DFT results

Cs2LiCrBr6 (10-10) [P-3m1], 12.9 Å thick layer | PBEsol | CBM depth below vacuum: 3.6 eV
AgSbS (100) [Pnma], 12.3 Å thick layer | mBEEF | CBM depth below vacuum: 4.4 eV
In3Al2AsSb4 [I-4m2], (100) surface, 8.9 Å film | PBEsol | CBM depth below vacuum: 4.1 eV
Bi2Sb2Ga2Te9 [C2/m], 2D form, number of layers: 1 | r2SCAN+SOC | CBM depth below vacuum: 4.6 eV
Sr2MnO3Cl (100) [P4/nmm], 5.8 Å thick layer | r2SCAN | CBM depth below vacuum: 3.2 eV
Sn2Ge3S2Se3 [Cm], (010) surface, 4.0 Å film | PBEsol | CBM depth below vacuum: 3.8 eV
YLuO3 (10-11) [R-3], 9.3 Å thick layer | GAM | CBM depth below vacuum: 2.0 eV
Cs2CuAuBr6 (100) [I4/mmm], 3.8 Å thick layer | PBEsol | CBM depth below vacuum: 5.1 eV